Calculated properties

Task: estimate the GGA-PBEsol result for TiZrN<sub>2</sub>O (Cm).
Answer: minimum distance from Zr to its nearest neighbors 2.092 Å and longest center-to-vertex distance in the Zr coordination polyhedron 2.477 Å

Task: estimate the GGA-PBEsol result for Zr2TiTaSi8 (P2).
Answer: minimum distance from Zr to its nearest neighbors 2.640 Å and longest center-to-vertex distance in the Zr coordination polyhedron 2.892 Å